Calculated properties

- trigonal Ti3IrCo2 (space group P-3m1, #164): vdW-DF-cx near-Fermi-level density of states (DOS, window half-width ≈ 0.4 eV) 1.076 states/eV per atom, electron spin polarization in an energy window around EF 4.83 %, largest atomic spin magnetic moment 1.010 μ_B
- Na3Ba3AsSb2 (space group P-62m): PET-MAD-S 1.6 (machine-learned potential) bulk elastic modulus 28 GPa
- rhombohedral Zn4SSe2Te(11-20) (space group R3m, #160), slab thickness = 8.0 Å: HSE06 hybrid DFT calculated smallest direct gap 2.750 eV
- GaAlSb2 (space group I-42d), (110) surface, 4.3 Å film: DFT (PBEsol) calculated smallest direct gap 1.346 eV
- orthorhombic Hg2ZnS3(0 1 0) (space group Cmc2_1, #36), slab thickness = 3.5 Å: rMS-RPBEl calculated smallest direct gap 1.597 eV
- monoclinic copper germanate (space group C2/m, #12): rVV10 (remark: not the ground state; doubtful) hole conductivity effective mass (directional harmonic mean) 2.204 m_e
- Cs2NaScH6, (110) film, about 9 Å thick, with F for the outermost H: HSEsol calculated smallest direct gap 4.097 eV
- GaAlSe3, neutral Al_{Ga} defect in a sheet, relative to the pure elements, supercell of 60 atoms: r²SCAN+D3(BJ)-ATM (remark: doubtful: it includes the strain energy of another functional's geometry) defect formation energy -0.73 eV
- Sr2Ga2Ge (space group C2/m), (010) surface, 4.2 Å film: DFT (PBEsol) near-Fermi-level density of states (DOS, window half-width ≈ 0.2 eV) 0.773 states/eV per atom
- rhombohedral BaPdCuGa(11-20) (space group R3m, #160), slab thickness = 8.7 Å: HSE06 hybrid DFT calculated band gap 0.00 eV
- trigonal MgCd3Se3Te(11-20) (space group P3m1, #156), slab thickness = 8.7 Å: HSE06 hybrid DFT surface formation energy 0.26 J/m²
- monoclinic Sc6Co3As2P (space group C2, #5): PBEsol+DMFT long-time d-shell moment in the paramagnet (maximum over sites) 0.288 μ_B, maximum instantaneous local moment of a d shell 1.443 μ_B, mass enhancement factor 1.316
- magnesium metagermanate ilmenite(10-11), slab thickness = 16.4 Å: vdW-DF-cx EA 3.36 eV
- monoclinic Mn2CoO6 (space group C2/m, #12): HSE12s (remark: not the ground state) magnetization M 0.78 μB/atom
- hexagonal Sc4CuC2Sb (space group P-6m2, #187), As_{Sb} defect, 1/4 substitution: HSE06 hybrid DFT near-Fermi-level density of states (DOS, window half-width ≈ 0.4 eV) 0.429 states/eV per atom
- Pd2Cu3Ga8 (space group Cmmm): DFT (PBEsol) heat of formation -0.25 eV atom⁻¹
- ZnB2CrO6 (space group R-3), neutral O interstitial, 40-atom cell: r²SCAN+rVV10 total spin magnetic moment of the cell 8 μ_B, largest atomic spin magnetic moment 1.910 μ_B
- hexagonal In2AlAs3(10-10) (space group P6_3mc, #186), slab thickness = 7.3 Å: DFT (PBEsol) valence band maximum below the vacuum level 4.97 eV
- In3Ga2AlN6 (space group R3), Cd substituting for Ga (site 1 of 2), 1 in 4: DD-r²SCANH (remark: doubtful) calculated largest gap near EF 1.352 eV, total spin magnetic moment of the cell 0.000 μ_B, largest atomic spin magnetic moment 0.125 μ_B
- La3Pd (space group Cmcm): r2SCAN meta-GGA near-Fermi-level density of states (DOS, window half-width ≈ 0.4 eV) 1.278 states/eV per atom
- monoclinic LaRh3 (space group C2/m, #12), Pt_{Rh} defect (site 3 of 3), 1/27 substitution: r2SCAN meta-GGA unit cell dimension a 9.213 Å, length of lattice vector b 5.327 Å, unit-cell parameter c 9.387 Å, ⟨d⟩ from the doped site to its 7 NNs 2.698 Å, relative change in volume per atom 0.229 %
- cubic MgScIrNi(1 1 0) (space group F-43m, #216), slab thickness = 11.0 Å: r²SCAN+rVV10 WF 4.05 eV
- RuCuZn2 (space group R-3m), (11-20) surface, 13.4 Å film: DFT (PBEsol) surface formation energy 1.87 J/m²
- tetragonal LaCu2GaGe(1 0 0) (space group P4/nmm, #129), slab thickness = 8.4 Å: HSE06 hybrid DFT near-Fermi-level density of states (DOS, window half-width ≈ 0.2 eV) 0.596 states/eV per atom
- tetragonal hafnium germanate(1 0 0) (space group P-42_1m, #113), slab thickness = 9.2 Å: HISS EA 3.35 eV
- monoclinic Ca2VO3 (space group C2/m, #12), neutral v_{O} defect (next to 3 Ca and 3 V), 48 atoms per supercell: r²SCAN+D3(BJ)-ATM calculated largest gap near EF 1.441 eV, calculated energy gap between occupied and unoccupied states 1.441 eV
- monoclinic PdAuAg(1 0 0) (space group C2, #5), slab thickness = 6.9 Å: HSE06 hybrid DFT near-Fermi-level density of states (DOS, window half-width ≈ 0.2 eV) 0.281 states/eV per atom
- FeCo4 (space group P-3m1), (0001) surface, 20.2 Å film: HSE06 hybrid DFT calculated band gap 0.00 eV
- tetragonal CaNiAsN(1 0 0) (space group P4/nmm, #129), slab thickness = 5.5 Å: BEEF-vdW near-Fermi-level density of states (DOS, window half-width ≈ 0.2 eV) 0.379 states/eV per atom
- orthorhombic Nb5Au(1 0 0) (space group Cmmm, #65), slab thickness = 6.9 Å: r2SCAN meta-GGA near-Fermi-level density of states (DOS, window half-width ≈ 0.2 eV) 1.208 states/eV per atom
- rhombohedral CaYSe2 (space group R-3m, #166), P_{Se} defect, 1/14 substitution: DFT-LDA (remark: doubtful: it includes the strain energy of another functional's geometry) substitution energy E_sub 0.42 eV
- tetragonal LaPt3Sb (space group I4mm, #107), neutral V_{Pt} defect (9-fold site), 25 atoms per supercell: DFT (PBEsol) near-Fermi-level density of states (DOS, window half-width ≈ 0.4 eV) 0.564 states/eV per atom